Calculated properties

hcp copper, neutral interstitial copper (Cu_i), 36-atom cell by GGA-PBE -> density of states within about 0.4 eV of the Fermi energy 0.331 states/eV per atom
C16 Zr2Ni (space group I4/mcm), Fe substituting for Ni, 1 in 8 by GGA-PBE -> density of states within about 0.4 eV of the Fermi energy 1.203 states/eV per atom
monoclinic Bi7Sb (space group C2/m, No. 12), close pair by r²SCAN (remark: doubtful) -> density of states within about 0.4 eV of the Fermi energy 0.130 states/eV per atom
cubic PaSO (space group F-43m, No. 216), phosphorus substituting for sulfur (PS), 1 in 8 by r²SCAN -> density of states within about 0.4 eV of the Fermi energy 1.292 states/eV per atom
orthorhombic La2Zn6SnGe2 (space group Amm2, No. 38) by r²SCAN -> density of states within about 0.4 eV of the Fermi energy 0.170 states/eV per atom, E_mix (ref. La2Zn6Ge3 and La2Zn6Sn3, both P-62m) 9.284 meV/atom
TiNbSi4 (space group P21/m) by MS2 -> density of states within about 0.4 eV of the Fermi energy 0.387 states/eV per atom
R8 germanium (space group R-3, No. 148), neutral interstitial germanium (Ge_i), 32-atom cell by GGA-PBEsol -> density of states within about 0.4 eV of the Fermi energy 0.268 states/eV per atom
tetragonal Pt8In2As (space group P4/mmm, No. 123), lead substituting for indium (PbIn), 1 in 8 by GGA-PBEsol -> density of states within about 0.4 eV of the Fermi energy 0.436 states/eV per atom
PtTe2 (space group P-3m1) by GGA-PBE (remark: doubtful) -> density of states within about 0.4 eV of the Fermi energy 0.380 states/eV per atom
monoclinic HfZr2Ti2N5 (space group Cm, No. 8), neutral titanium-on-zirconium antisite (TiZr) (site 2 of 2), 30-atom cell by GGA-PBEsol -> density of states within about 0.4 eV of the Fermi energy 0.387 states/eV per atom
TaMoSe4 (space group P-6m2), I substituting for Se (next to 3 Mo), 1 in 16 by rVV10 -> density of states within about 0.4 eV of the Fermi energy 0.408 states/eV per atom
C11b Hf2Cu, neutral copper vacancy (VCu), 27-atom cell by TPSS -> density of states within about 0.4 eV of the Fermi energy 0.560 states/eV per atom